With HSE, we obtain for Ca$_2$AuMg [P4/mmm] a stiffness matrix element C13 of 29.51 GPa, a stiffness matrix element C33 of 48.54 GPa, a stiffness matrix element C44 of 26.99 GPa, a ν$_{VRH}$ of 0.292, a longitudinal wave velocity of the polycrystalline aggregate of 3.497 km s⁻¹ and a transverse acoustic velocity v$_T$ in polycrystalline form of 1.896 km s⁻¹.

With GGA-PBEsol, we obtain for NaSr$_2$AsO [P4/mmm] a stiffness matrix element C13 of 19.72 GPa, a stiffness matrix element C33 of 106.6 GPa, a stiffness matrix element C44 of 35.92 GPa, a ν$_{VRH}$ of 0.196, a longitudinal wave velocity of the polycrystalline aggregate of 4.990 km s⁻¹ and a transverse acoustic velocity v$_T$ in polycrystalline form of 3.069 km s⁻¹.

Calculations on ScGa$_5$N$_6$ [P$\bar{4}$m2] with GGA-PBEsol yield a stiffness matrix element C13 of 143.5 GPa, a stiffness matrix element C33 of 252.7 GPa, a stiffness matrix element C44 of 89.20 GPa, a ν$_{VRH}$ of 0.311, a longitudinal wave velocity of the polycrystalline aggregate of 7.122 km s⁻¹ and a transverse acoustic velocity v$_T$ in polycrystalline form of 3.731 km s⁻¹.

With GGA-PBEsol, we obtain for TiCd$_2$Sn [P4/mmm] a stiffness matrix element C13 of 63.67 GPa, a stiffness matrix element C33 of 125.5 GPa, a stiffness matrix element C44 of 44.54 GPa, an orientationally averaged unscreened plasma frequency of 4.340 eV, an ω$_p$ (basal plane) of 4.491 eV and a c-axis Drude plasma frequency of 4.021 eV.

Calculations on Be$_3$ZnS$_3$Se [P3m1] with GGA-PBEsol yield a stiffness matrix element C13 of 40.89 GPa, a stiffness matrix element C33 of 196.2 GPa, a stiffness matrix element C44 of 42.61 GPa, a ν$_{VRH}$ of 0.254, a longitudinal wave velocity of the polycrystalline aggregate of 6.679 km s⁻¹ and a transverse acoustic velocity v$_T$ in polycrystalline form of 3.837 km s⁻¹.

Calculations on Mn$_5$Ge [P$\bar{3}$m1] with HSE yield a stiffness matrix element C13 of 15.95 GPa, a stiffness matrix element C33 of 135.9 GPa, a stiffness matrix element C44 of 23.94 GPa, a largest atomic spin magnetic moment of 4.209 μB, a ν$_{VRH}$ of 0.283 and a longitudinal wave velocity of the polycrystalline aggregate of 4.130 km s⁻¹.

Calculations on TiTaN$_2$ [P$\bar{3}$m1] with GGA-PBEsol yield a stiffness matrix element C13 of 178.8 GPa, a stiffness matrix element C33 of 713.6 GPa, a stiffness matrix element C44 of 215.3 GPa, a ν$_{VRH}$ of 0.219, a longitudinal wave velocity of the polycrystalline aggregate of 7.557 km s⁻¹ and a transverse acoustic velocity v$_T$ in polycrystalline form of 4.531 km s⁻¹.

Calculations on Cd$_2$Be$_4$S$_3$Se$_3$ [P3m1] with HSE yield a stiffness matrix element C13 of 41.05 GPa, a stiffness matrix element C33 of 171.3 GPa, a stiffness matrix element C44 of 30.43 GPa, a ν$_{VRH}$ of 0.282, a longitudinal wave velocity of the polycrystalline aggregate of 5.279 km s⁻¹ and a transverse acoustic velocity v$_T$ in polycrystalline form of 2.907 km s⁻¹.

Calculations on YNaOS [R$\bar{3}$m] with GGA-PBEsol yield a stiffness matrix element C13 of 39.26 GPa, a stiffness matrix element C33 of 83.52 GPa, a stiffness matrix element C44 of 45.53 GPa, a ν$_{VRH}$ of 0.259, a longitudinal wave velocity of the polycrystalline aggregate of 5.472 km s⁻¹ and a transverse acoustic velocity v$_T$ in polycrystalline form of 3.122 km s⁻¹.

With GGA-PBEsol, we obtain for LaAuNiZn [R3m] a stiffness matrix element C13 of 67.29 GPa, a stiffness matrix element C33 of 119.5 GPa, a stiffness matrix element C44 of 27.14 GPa, an orientationally averaged unscreened plasma frequency of 4.651 eV, an ω$_p$ (basal plane) of 5.103 eV and a c-axis Drude plasma frequency of 3.578 eV.

With GGA-PBEsol, we obtain for K$_3$In$_2$I$_5$ [I4/mmm] a stiffness matrix element C13 of 3.72 GPa, a stiffness matrix element C33 of 35.87 GPa, a stiffness matrix element C44 of 2.68 GPa, a ν$_{VRH}$ of 0.312, a longitudinal wave velocity of the polycrystalline aggregate of 2.406 km s⁻¹ and a transverse acoustic velocity v$_T$ in polycrystalline form of 1.258 km s⁻¹.

Calculations on Mg$_5$STe$_4$ [I$\bar{4}$m2] with GGA-PBEsol yield a stiffness matrix element C13 of 34.61 GPa, a stiffness matrix element C33 of 42.67 GPa, a stiffness matrix element C44 of 17.03 GPa, a ν$_{VRH}$ of 0.359, a longitudinal wave velocity of the polycrystalline aggregate of 3.936 km s⁻¹ and a transverse acoustic velocity v$_T$ in polycrystalline form of 1.843 km s⁻¹.